According to PBEsol, the (001) surface of HfSnSe4 [I41/a] (13.7 Å film) has an average nearest-neighbour interatomic distance of 2.622 Å, a slab thickness between the outermost nuclei of 13.05 Å and a shortest interatomic distance of 2.604 Å.
According to r2SCAN, the (11$\bar{2}$0) face of gallium aluminum arsenide (Ga$_2$AlAs$_3$) [P3m1, #156] (thickness t = 6.0 Å) has an average nearest-neighbour interatomic distance of 2.439 Å, a slab thickness between the outermost nuclei of 4.476 Å and a shortest interatomic distance of 2.423 Å.
At the r2SCAN level, the (100) Ag$_3$PS$_4$ surface [Pmn2$_1$, #31] (thickness t = 3.8 Å) shows an average nearest-neighbour interatomic distance of 2.171 Å, a slab thickness between the outermost nuclei of 3.471 Å and a shortest interatomic distance of 1.995 Å.
According to rev-vdW-DF2, a sheet of SnBiSbTe4 [R3m] (2 layers) has an average nearest-neighbour interatomic distance of 3.098 Å, a thickness between the outermost atoms of 25.16 Å and an average layer spacing d$_{avg}$ of 13.95 Å.
According to PBEsol, the (11$\bar{2}$0) intermetallic SrLa surface [P$\bar{6}$m2, #187] (thickness t = 3.9 Å) has an average nearest-neighbour interatomic distance of 3.728 Å, a slab thickness between the outermost nuclei of 2.682 Å and a shortest interatomic distance of 3.634 Å.
According to PBE, the (001) rocksalt HfC surface (thickness t = 20.9 Å) has an average nearest-neighbour interatomic distance of 2.288 Å, a slab thickness between the outermost nuclei of 18.60 Å and a shortest interatomic distance of 2.218 Å.
At the PBE level, the (10$\bar{1}$0) intermetallic InSn surface [P6$_3$/mmc, #194] (thickness t = 4.0 Å) shows an average nearest-neighbour interatomic distance of 3.026 Å, a slab thickness between the outermost nuclei of 2.162 Å and a shortest interatomic distance of 3.026 Å.
According to PBEsol, a (11-20) film of WTiC2 (about 8 Å thick ({110} on the underlying cubic axes), with Zr for the outermost Ti) has an average nearest-neighbour interatomic distance of 2.084 Å, a thickness between the outermost atoms of 6.310 Å and a nearest-neighbor distance between a substituted site and the rest of the film of 2.189 Å.
According to PBEsol, the (001) surface of AlN [Fm-3m] (10.1 Å film) has an average nearest-neighbour interatomic distance of 2.012 Å, a slab thickness between the outermost nuclei of 8.174 Å and a shortest interatomic distance of 1.996 Å.
At the PBEsol level, the (001) surface of rock-salt VC [Fm-3m] (18.5 Å film) shows an average nearest-neighbour interatomic distance of 2.020 Å, a slab thickness between the outermost nuclei of 16.59 Å and a shortest interatomic distance of 1.920 Å.
At the PBE level, the (11$\bar{2}$0) TiSi$_3$C$_4$ surface [P3m1, #156] (thickness t = 6.3 Å) shows an average nearest-neighbour interatomic distance of 1.844 Å, a slab thickness between the outermost nuclei of 5.014 Å and a shortest interatomic distance of 1.776 Å.
At the PBEsol level, the (110) surface of WMo [Cmme] (9.0 Å film) shows an average nearest-neighbour interatomic distance of 2.577 Å, a slab thickness between the outermost nuclei of 7.345 Å and a shortest interatomic distance of 2.486 Å.
At the PBE level, the (100) ordered PbS$_{0.75}$Te$_{0.25}$ surface [C2/m, #12] (thickness t = 7.1 Å) shows an average nearest-neighbour interatomic distance of 2.775 Å, a slab thickness between the outermost nuclei of 6.436 Å and a shortest interatomic distance of 2.550 Å.
At the PBEsol level, the (100) surface of Ga2AlNP2 [Imm2] (5.4 Å film) shows an average nearest-neighbour interatomic distance of 2.115 Å, a slab thickness between the outermost nuclei of 4.324 Å and a shortest interatomic distance of 1.876 Å.
According to PBEsol, the (010) intermetallic RhCoPt$_2$ surface [C2/m, #12] (thickness t = 6.7 Å) has an average nearest-neighbour interatomic distance of 2.539 Å, a slab thickness between the outermost nuclei of 5.252 Å and a shortest interatomic distance of 2.402 Å.
According to rev-vdW-DF2, a sheet of SnGeSb4Te8 [P2/m] (2 layers) has an average nearest-neighbour interatomic distance of 3.022 Å, a thickness between the outermost atoms of 24.85 Å and an average layer spacing d$_{avg}$ of 13.83 Å.
According to PBEsol, a 2D slab of Si$_3$H (outermost H replaced by Br) has an average nearest-neighbour interatomic distance of 2.290 Å, a thickness between the outermost atoms of 11.48 Å and a nearest-neighbor distance between a substituted site and the rest of the film of 2.229 Å.
At the PBE+D3(BJ) level, a 2D slab of indium telluride (InTe) [P$\bar{6}$m2, #187] (3 layers thick) shows an average nearest-neighbour interatomic distance of 2.815 Å, a thickness between the outermost atoms of 22.97 Å and an average layer spacing d$_{avg}$ of 8.690 Å.
According to r2SCAN, the (100) BaLi$_2$GeS$_4$ surface [I$\bar{4}$2m, #121] (thickness t = 6.7 Å) has an average nearest-neighbour interatomic distance of 2.376 Å, a slab thickness between the outermost nuclei of 6.042 Å and a shortest interatomic distance of 2.188 Å.
At the PBE level, the (0001) β-Ge$_3$N$_4$ surface [P6$_3$/m, #176] (thickness t = 6.2 Å) shows an average nearest-neighbour interatomic distance of 1.811 Å, a slab thickness between the outermost nuclei of 5.327 Å and a shortest interatomic distance of 1.761 Å.
At the PBEsol level, the (001) face of zirconium boride (ZrB$_{12}$) [Fm$\bar{3}$m, #225] (thickness t = 3.7 Å) shows an average nearest-neighbour interatomic distance of 1.747 Å, a slab thickness between the outermost nuclei of 2.464 Å and a shortest interatomic distance of 1.646 Å.
At the PBEsol level, a 2D slab of tungsten zirconium molybdenum selenide (W$_2$ZrMoSe$_8$) shows an average nearest-neighbour interatomic distance of 2.539 Å, a thickness between the outermost atoms of 3.417 Å, an a of 6.727 Å, a lattice parameter b of 11.69 Å, an average bond length from Mo to its 6 closest atoms of 2.544 Å and an average bond length from Zr to its 6 closest atoms of 2.626 Å.
According to PBEsol, the (11$\bar{2}$0) ordered In$_{0.2}$Ga$_{0.8}$P$_{0.6}$As$_{0.4}$ surface [R3m, #160] (thickness t = 7.9 Å) has an average nearest-neighbour interatomic distance of 2.373 Å, a slab thickness between the outermost nuclei of 6.830 Å and a shortest interatomic distance of 2.318 Å.
At the PBEsol level, the (010) face of scotlandite (PbSO$_3$) (thickness t = 5.3 Å) shows an average nearest-neighbour interatomic distance of 1.706 Å, a slab thickness between the outermost nuclei of 4.801 Å and a shortest interatomic distance of 1.490 Å.
According to PBE, the (11-20) surface of Li3As [P6/mmm] (9.0 Å film) has an average nearest-neighbour interatomic distance of 2.459 Å, a slab thickness between the outermost nuclei of 6.761 Å and a shortest interatomic distance of 2.400 Å.
At the PBE level, a slab model of the (110) surface of SiO$_2$ (~12 Å thick, outermost O replaced by Se) shows an average nearest-neighbour interatomic distance of 1.826 Å, a thickness between the outermost atoms of 13.26 Å and a nearest-neighbor distance between a substituted site and the rest of the film of 2.401 Å.
At the PBE level, the (001) surface of CoPdSi2 [P21] (4.7 Å film) shows an average nearest-neighbour interatomic distance of 2.351 Å, a slab thickness between the outermost nuclei of 2.999 Å and a shortest interatomic distance of 2.306 Å.
According to PBE, the (100) Ga$_3$AsSb$_2$ surface [Imm2, #44] (thickness t = 6.4 Å) has an average nearest-neighbour interatomic distance of 2.560 Å, a slab thickness between the outermost nuclei of 4.873 Å and a shortest interatomic distance of 2.471 Å.
At the PBE level, the (001) BiSeCl surface [Pnma, #62] (thickness t = 15.6 Å) (remark: doubtful: this method may have relaxed the cell to another structure than the given one) shows an average nearest-neighbour interatomic distance of 2.834 Å, a slab thickness between the outermost nuclei of 15.06 Å and a shortest interatomic distance of 2.700 Å.
According to PBEsol, the (100) surface of Zr4AgCu [C2/m] (22.7 Å film) has an average nearest-neighbour interatomic distance of 2.850 Å, a slab thickness between the outermost nuclei of 20.61 Å and a shortest interatomic distance of 2.748 Å.
According to PBE, the (010) ordered Ge$_{0.5}$Si$_{0.5}$O$_2$ surface [Cc, #9] (thickness t = 13.3 Å) has an average nearest-neighbour interatomic distance of 1.633 Å, a slab thickness between the outermost nuclei of 12.45 Å and a shortest interatomic distance of 1.552 Å.
According to PBE, the (11$\bar{2}$0) Ti$_3$HfCN$_3$ surface [R3m, #160] (thickness t = 7.7 Å) has an average nearest-neighbour interatomic distance of 2.055 Å, a slab thickness between the outermost nuclei of 6.341 Å and a shortest interatomic distance of 1.977 Å.